DFT results

* Na2MgPb (P63/mmc): r2SCAN mean Na on-site force constant 24 N/m, mean Mg on-site force constant 52 N/m, mean Pb on-site force constant 63 N/m
* α-silver antimony sulfide (C2/c): r2SCAN mean Ag on-site force constant 57 N/m, mean Sb on-site force constant 139 N/m, mean S on-site force constant 109 N/m
* rhombohedral Sb4Se3 (R-3m): r²SCAN+rVV10 mean Sb on-site force constant 90 N/m, mean Se on-site force constant 62 N/m
* tetragonal Ba3Fe2O6 (I4/mmm): r²SCAN+U mean Ba on-site force constant 118 N/m, mean Fe on-site force constant 242 N/m, mean O on-site force constant 127 N/m
* tetragonal Sr4BiSbO (I4mm): r²SCAN+rVV10 mean Sr on-site force constant 73 N/m, mean Bi on-site force constant 64 N/m, mean Sb on-site force constant 73 N/m, mean O on-site force constant 86 N/m
* monoclinic AgAsSeS (Pm): r2SCAN mean Ag on-site force constant 29 N/m, mean As on-site force constant 139 N/m, mean Se on-site force constant 85 N/m, mean S on-site force constant 103 N/m
* cubic HfS2 (hafnium disulfide) (Fd-3m): r2SCAN mean Hf on-site force constant 182 N/m, mean S on-site force constant 135 N/m
* orthorhombic Cu2HgSiS4 (Pmn21): r2SCAN mean Cu on-site force constant 60 N/m, mean Hg on-site force constant 67 N/m, mean Si on-site force constant 274 N/m, mean S on-site force constant 161 N/m
* tetragonal ZrSnTe (P4/nmm): r2SCAN mean Zr on-site force constant 130 N/m, mean Sn on-site force constant 139 N/m, mean Te on-site force constant 107 N/m
* BaMgO2 (P3121): r2SCAN mean Ba on-site force constant 106 N/m, mean Mg on-site force constant 229 N/m, mean O on-site force constant 145 N/m
* C54 RuAl2: r2SCAN mean Ru on-site force constant 240 N/m, mean Al on-site force constant 172 N/m
* rhombohedral Ba3ZnO4 (R-3c): r2SCAN mean Ba on-site force constant 93 N/m, mean Zn on-site force constant 210 N/m, mean O on-site force constant 105 N/m
* tetragonal Zn2SnTe4 (P-42m): r²SCAN+rVV10 mean Zn on-site force constant 82 N/m, mean Sn on-site force constant 147 N/m, mean Te on-site force constant 102 N/m
* cubic GaSi23 (Pm-3n): r2SCAN mean Ga on-site force constant 3 N/m, mean Si on-site force constant 198 N/m
* cubic HfFeRuGe (F-43m): r2SCAN mean Hf on-site force constant 272 N/m, mean Fe on-site force constant 166 N/m, mean Ru on-site force constant 251 N/m, mean Ge on-site force constant 146 N/m
* tetragonal FeRuO4 (I41md): r²SCAN+U mean Fe on-site force constant 209 N/m, mean Ru on-site force constant 491 N/m, mean O on-site force constant 218 N/m
* Ga4BiAs3 (P-43m): r²SCAN+rVV10 mean Ga on-site force constant 139 N/m, mean Bi on-site force constant 178 N/m, mean As on-site force constant 160 N/m
* orthorhombic Mg3WN4 (Pmn21): r2SCAN mean Mg on-site force constant 165 N/m, mean W on-site force constant 826 N/m, mean N on-site force constant 294 N/m
* rhombohedral CrW2Se2S4 (R3m): r²SCAN+rVV10 mean Cr on-site force constant 235 N/m, mean W on-site force constant 431 N/m, mean Se on-site force constant 149 N/m, mean S on-site force constant 222 N/m
* cubic Cr3Ga (Pm-3n): r2SCAN mean Cr on-site force constant 116 N/m, mean Ga on-site force constant 136 N/m
* rhombohedral SrSi(BO3)2 (R-3): r2SCAN mean Sr on-site force constant 114 N/m, mean Si on-site force constant 465 N/m, mean B on-site force constant 640 N/m, mean O on-site force constant 383 N/m
* triclinic C8H10N4NiO6S2 (P-1): r²SCAN+rVV10 mean Ni on-site force constant 158 N/m, mean C on-site force constant 800 N/m, mean O on-site force constant 455 N/m, mean N on-site force constant 806 N/m, mean H on-site force constant 241 N/m, mean S on-site force constant 221 N/m
* monoclinic Ge5F12 (P21/c): r²SCAN+rVV10 mean Ge on-site force constant 262 N/m, mean F on-site force constant 125 N/m
* monoclinic FeAsP (P21/c): r2SCAN mean Fe on-site force constant 294 N/m, mean As on-site force constant 223 N/m, mean P on-site force constant 224 N/m
* clinosafflorite (cobalt diarsenide): r2SCAN mean Co on-site force constant 242 N/m, mean As on-site force constant 194 N/m
* hexagonal RbYTe2 (P63/mmc): r²SCAN+rVV10 mean Rb on-site force constant 31 N/m, mean Y on-site force constant 96 N/m, mean Te on-site force constant 75 N/m
* Bi12VO20 (I23): r²SCAN+U mean Bi on-site force constant 198 N/m, mean V on-site force constant 713 N/m, mean O on-site force constant 145 N/m
* orthorhombic Mg4Te3S (Pmn21): r²SCAN+rVV10 mean Mg on-site force constant 86 N/m, mean Te on-site force constant 96 N/m, mean S on-site force constant 116 N/m
* Ba6Mg23 (Fm-3m): r2SCAN mean Ba on-site force constant 45 N/m, mean Mg on-site force constant 41 N/m
* monoclinic CsSr(N3)3 (C2/c): r2SCAN mean Cs on-site force constant 30 N/m, mean Sr on-site force constant 90 N/m, mean N on-site force constant 693 N/m
* rhombohedral Be2(BO3)F (R-3c): r2SCAN mean Be on-site force constant 285 N/m, mean B on-site force constant 691 N/m, mean O on-site force constant 434 N/m, mean F on-site force constant 163 N/m
* α-PbO2-type tin dioxide (Pbcn): r2SCAN mean Sn on-site force constant 412 N/m, mean O on-site force constant 239 N/m